Simulation summary

Crystal, System, Functional, Remark, Zn 1s XPS binding energy shift (initial-state approximation) referenced to the mean of all Zn sites in the defect-free film [eV], Defect-induced initial-state shift in the Zn 1s binding energy of the same atom [eV]
amorphous phase of In-Ga-Zn-O with 3:1:2 cation stoichiometry, "Zn atom (with a share of the trapped electrons; neighbours O at 1.99, 2.03 and 2.07 Å; nearest metal Ga at 2.49 Å; 1.48 Å from the defect) at an O vacancy with one H 3.6 Å away (charge -1; as H on metal; the missing O was bonded to 3 In and 1 Ga; the metals nearest to the vacant site are Zn at 1.5 Å, Ga at 1.6 Å, In at 2.5 Å, Zn at 2.8 Å and Zn at 3.5 Å)", r2SCAN, "not checked against measurements; a learned potential made the glass; it may ionize in a larger cell; metals trap two of the electrons, and in HSE06 such forms are almost never as stable as charge +1; without the cell's charged background, about 0.2 eV higher per unit of positive charge; with the core hole its sign may differ", 0.54, 0.39
amorphous ternary oxide containing gallium and zinc in a mole ratio of 1 to 2, "Zn atom (with a share of the trapped electrons; neighbours O at 1.86 and 1.99 Å; nearest metal Ga at 2.37 Å; 1.39 Å from the defect) at an O vacancy (charge 0; the missing O was bonded to 1 Ga and 3 Zn; nearest metals Zn at 1.4 Å, Ga at 1.7 Å, Zn at 2.5 Å, Zn at 2.7 Å and Zn at 2.8 Å)", r2SCAN, not checked against measurements; a learned potential made the glass; with the core hole its sign may differ, 0.98, 1.32
amorphous In-Zn oxide (In:Zn = 1:2), "Zn atom (bonded to 4 O; 2.78 Å from the defect) at interstitial H (charge -1; as H on metal; nearest metals Zn at 1.8 Å, In at 2.0 Å, Zn at 2.8 Å, Zn at 3.0 Å and In at 3.0 Å)", r2SCAN, "not checked against measurements; a learned potential made the glass; usually not the lowest form at this charge; without the cell's charged background, about 0.2 eV higher per unit of positive charge; with the core hole its sign may differ", -0.36, -0.11
amorphous In-Zn oxide (In:Zn = 1:5), "Zn atom (bonded to 4 O; 2.85 Å from the defect) at interstitial H (charge -1; as H on metal; nearest metals Zn at 1.7 Å, In at 1.9 Å, In at 2.8 Å, Zn at 2.8 Å and Zn at 2.9 Å)", r2SCAN, "not checked against measurements; a learned potential made the glass; usually not the lowest form at this charge; without the cell's charged background, about 0.2 eV higher per unit of positive charge; with the core hole its sign may differ", -0.29, -0.13
amorphous ternary oxide containing indium and zinc in a mole ratio of 1 to 3, "Zn atom (bonded to 4 O; 2.30 Å from the defect) at interstitial H (charge +1; as a hydroxyl; nearest metals Zn at 2.2 Å, Zn at 2.3 Å, Zn at 2.5 Å, Zn at 2.7 Å and Zn at 2.7 Å)", r2SCAN, "not checked against measurements; a learned potential made the glass; without the cell's charged background, about 0.2 eV higher per unit of positive charge; with the core hole its sign may differ", -0.45, 0.21
amorphous phase of In-Ga-Zn-O with 2:1:3 cation stoichiometry, "Zn atom (bonded to 4 O; 2.85 Å from the defect) at interstitial H (charge -1; as a hydroxyl; nearest metals In at 2.5 Å, In at 2.5 Å, Zn at 2.9 Å, In at 2.9 Å and Zn at 3.0 Å)", r2SCAN, "not checked against measurements; a learned potential made the glass; metals trap two of the electrons, and in HSE06 such forms are almost never as stable as charge +1; includes a lasting rearrangement of the glass; without the cell's charged background, about 0.2 eV higher per unit of positive charge; with the core hole its sign may differ", 0.31, 0.16
amorphous ternary oxide containing gallium and zinc in a mole ratio of 1 to 1, "Zn atom (bonded to 4 O; 3.57 Å from the defect) at interstitial H (charge -1; as a hydroxyl; nearest metals Zn at 2.2 Å, Zn at 2.3 Å, Ga at 2.4 Å, Ga at 2.5 Å and Zn at 2.6 Å)", r2SCAN, "not checked against measurements; a learned potential made the glass; metals trap two of the electrons; includes a lasting rearrangement of the glass; without the cell's charged background, about 0.2 eV higher per unit of positive charge; with the core hole its sign may differ", 0.80, 0.77
amorphous ternary oxide containing gallium and zinc in a mole ratio of 2 to 1, "Zn atom (bonded to 4 O and 1 H; to 4 O without the defect; 2.10 Å from the defect) at interstitial H (charge -1; as H on metal; nearest metals Ga at 1.6 Å, Zn at 2.1 Å, Zn at 2.8 Å, Ga at 2.9 Å and Zn at 3.5 Å)", r2SCAN, "not checked against measurements; a learned potential made the glass; usually not the lowest form at this charge; includes a lasting rearrangement of the glass; without the cell's charged background, about 0.2 eV higher per unit of positive charge; with the core hole its sign may differ", 0.14, -0.11
amorphous-phase InGaZnO4, "Zn atom (bonded to 5 O; 3.92 Å from the defect) at an O vacancy with one H 2.7 Å away (charge -1; as H on metal; the missing O was bonded to 1 In and 3 Zn; the metals nearest to the vacant site are In at 1.4 Å, Zn at 2.2 Å, Zn at 2.4 Å, Zn at 3.0 Å and In at 3.2 Å)", r2SCAN, "not checked against measurements; a learned potential made the glass; metals trap two of the electrons, and in HSE06 such forms are almost never as stable as charge +1; includes a lasting rearrangement of the glass; without the cell's charged background, about 0.2 eV higher per unit of positive charge; with the core hole its sign may differ", -0.04, 0.12
amorphous phase of In-Ga-Zn-O with 1:3:6 cation stoichiometry, "Zn atom (bonded to 4 O; 3.62 Å from the defect) at interstitial H (charge -1; as a hydroxyl; nearest metals Zn at 2.4 Å, In at 2.6 Å, Ga at 2.6 Å, Ga at 2.6 Å and Zn at 2.7 Å)", r2SCAN, "not checked against measurements; a learned potential made the glass; metals trap two of the electrons, and in HSE06 such forms are almost never as stable as charge +1; without the cell's charged background, about 0.2 eV higher per unit of positive charge; with the core hole its sign may differ", 0.08, -0.02
amorphous phase of In-Ga-Zn-O with 2:1:1 cation stoichiometry, "Zn atom (bonded to 4 O; 3.38 Å from the defect) at interstitial H (charge -1; as a hydroxyl; nearest metals Zn at 2.6 Å, In at 2.7 Å, In at 3.0 Å, In at 3.1 Å and In at 3.1 Å)", r2SCAN, "not checked against measurements; a learned potential made the glass; metals trap two of the electrons, and in HSE06 such forms are almost never as stable as charge +1; includes a lasting rearrangement of the glass; without the cell's charged background, about 0.2 eV higher per unit of positive charge; with the core hole its sign may differ", -0.25, -0.05
amorphous In-Ga-Zn oxide (In:Ga:Zn = 1:1:2), "Zn atom (bonded to 4 O; 2.78 Å from the defect) at an O vacancy with one H 2.2 Å away (charge -1; as H on metal; the missing O was bonded to 2 Ga and 1 Zn; the metals nearest to the vacant site are Ga at 1.6 Å, Zn at 1.7 Å, Ga at 2.7 Å, Zn at 3.1 Å and Zn at 3.2 Å)", r2SCAN, "not checked against measurements; a learned potential made the glass; metals trap two of the electrons, and in HSE06 such forms are almost never as stable as charge +1; includes a lasting rearrangement of the glass; without the cell's charged background, about 0.2 eV higher per unit of positive charge; with the core hole its sign may differ", -0.42, -0.21
amorphous ternary oxide containing gallium and zinc in a mole ratio of 1 to 5, "Zn atom (bonded to 4 O; 3.49 Å from the defect) at an O vacancy (charge +2; the missing O was bonded to 1 Ga and 2 Zn; nearest metals Zn at 1.8 Å, Zn at 1.8 Å, Ga at 2.9 Å, Zn at 3.1 Å and Zn at 3.5 Å)", r2SCAN, "not checked against measurements; a learned potential made the glass; without the cell's charged background, about 0.2 eV higher per unit of positive charge; with the core hole its sign may differ", -0.19, 0.08
amorphous phase of In-Ga-Zn-O with 5:1:6 cation stoichiometry, "Zn atom (bonded to 4 O; 3.77 Å from the defect) at an O vacancy holding one H (charge +1; as H on metal; the missing O was bonded to 2 In and 1 Ga; nearest metals Ga at 1.8 Å, In at 2.5 Å, In at 2.5 Å, Zn at 3.2 Å and In at 3.6 Å)", r2SCAN, "not checked against measurements; a learned potential made the glass; without the cell's charged background, about 0.2 eV higher per unit of positive charge; with the core hole its sign may differ", -0.02, 0.01
amorphous phase of In-Ga-Zn-O with 2:3:1 cation stoichiometry, "Zn atom (bonded to 4 O; 3.26 Å from the defect) at an O vacancy holding one H (charge +1; as H on metal; the missing O was bonded to 2 Ga and 1 Zn; nearest metals Ga at 1.7 Å, Ga at 1.7 Å, Zn at 2.6 Å, Ga at 3.5 Å and Zn at 3.5 Å)", r2SCAN, "not checked against measurements; a learned potential made the glass; includes a lasting rearrangement of the glass; without the cell's charged background, about 0.2 eV higher per unit of positive charge; with the core hole its sign may differ", 0.03, 0.05
amorphous phase of In-Ga-Zn-O with 2:1:2 cation stoichiometry, "Zn atom (bonded to 4 O; 2.61 Å from the defect) at an O vacancy (charge 0; the missing O was bonded to 1 In, 1 Ga and 1 Zn; nearest metals Ga at 1.7 Å, Zn at 1.8 Å, Zn at 2.6 Å, In at 2.9 Å and Ga at 3.7 Å)", r2SCAN, not checked against measurements; a learned potential made the glass; with the core hole its sign may differ, 0.46, -0.27
amorphous ternary oxide containing indium and zinc in a mole ratio of 5 to 1, "Zn atom (bonded to 3 O; to 4 O without the defect; 2.40 Å from the defect) at interstitial H (charge -1; as a hydroxyl; nearest metals Zn at 2.4 Å, In at 2.6 Å, In at 2.6 Å, In at 2.7 Å and In at 2.9 Å)", r2SCAN, "not checked against measurements; a learned potential made the glass; metals trap two of the electrons, and in HSE06 such forms are almost never as stable as charge +1; includes a lasting rearrangement of the glass; without the cell's charged background, about 0.2 eV higher per unit of positive charge; with the core hole its sign may differ", 0.72, 0.69
amorphous In-Zn oxide (In:Zn = 1:1), "Zn atom (bonded to 4 O; 3.16 Å from the defect) at an O vacancy with one H 3.6 Å away (charge -1; as H on metal; the missing O was bonded to 1 In and 3 Zn; the metals nearest to the vacant site are In at 2.0 Å, Zn at 2.1 Å, In at 2.4 Å, In at 2.6 Å and Zn at 3.1 Å)", r2SCAN, "not checked against measurements; a learned potential made the glass; it may ionize in a larger cell; metals trap two of the electrons, and in HSE06 such forms are almost never as stable as charge +1; without the cell's charged background, about 0.2 eV higher per unit of positive charge; with the core hole its sign may differ", 0.19, 0.19
amorphous phase of In-Ga-Zn-O with 1:3:2 cation stoichiometry, "Zn atom (bonded to 5 O; 3.36 Å from the defect) at an O vacancy with one H 3.8 Å away (charge -1; as H on metal; the missing O was bonded to 3 Ga; the metals nearest to the vacant site are Ga at 1.4 Å, In at 2.1 Å, Zn at 2.4 Å, Ga at 3.3 Å and Ga at 3.4 Å)", r2SCAN, "not checked against measurements; a learned potential made the glass; metals trap two of the electrons, and in HSE06 such forms are almost never as stable as charge +1; without the cell's charged background, about 0.2 eV higher per unit of positive charge; with the core hole its sign may differ", -0.47, -0.19
amorphous phase of In-Ga-Zn-O with 3:2:1 cation stoichiometry, "Zn atom (bonded to 4 O; 2.64 Å from the defect) at interstitial H (charge -1; as a hydroxyl; nearest metals In at 2.6 Å, Zn at 2.6 Å, In at 2.7 Å, Ga at 2.8 Å and Ga at 3.0 Å)", r2SCAN, "not checked against measurements; a learned potential made the glass; it may ionize in a larger cell; metals trap two of the electrons, and in HSE06 such forms are almost never as stable as charge +1; without the cell's charged background, about 0.2 eV higher per unit of positive charge; with the core hole its sign may differ", -0.34, -0.20
amorphous ternary oxide containing gallium and zinc in a mole ratio of 5 to 1, "Zn atom (with a share of the trapped electrons; neighbours O at 1.93, 2.00 and 2.12 Å; nearest metal Ga at 2.58 Å; 1.67 Å from the defect) at an O vacancy with one H 2.4 Å away (charge -1; as H on metal; the missing O was bonded to 2 Ga and 1 Zn; the metals nearest to the vacant site are Ga at 1.5 Å, Zn at 1.7 Å, Ga at 2.1 Å, Ga at 2.6 Å and Ga at 2.9 Å)", r2SCAN, "not checked against measurements; a learned potential made the glass; metals trap two of the electrons; without the cell's charged background, about 0.2 eV higher per unit of positive charge; with the core hole its sign may differ", 0.26, 0.65
amorphous In-Ga-Zn oxide (In:Ga:Zn = 1:1:4), "Zn atom (neighbours O at 1.85, 1.86 and 2.01 Å; nearest metal Zn at 2.86 Å; 2.15 Å from the defect) at an O vacancy (charge +2; the missing O was bonded to 1 In and 3 Zn; nearest metals Zn at 1.8 Å, Zn at 2.0 Å, Zn at 2.2 Å, In at 2.4 Å and Ga at 3.5 Å)", r2SCAN, "not checked against measurements; a learned potential made the glass; without the cell's charged background, about 0.2 eV higher per unit of positive charge; with the core hole its sign may differ", 0.94, 1.30
amorphous ternary oxide containing indium and zinc in a mole ratio of 2 to 1, "Zn atom (bonded to 4 O; 3.36 Å from the defect) at interstitial H (charge +1; as a hydroxyl; nearest metals Zn at 2.4 Å, In at 2.8 Å, In at 2.8 Å, In at 2.9 Å and In at 3.2 Å)", r2SCAN, "not checked against measurements; a learned potential made the glass; without the cell's charged background, about 0.2 eV higher per unit of positive charge; with the core hole its sign may differ", 0.35, 0.00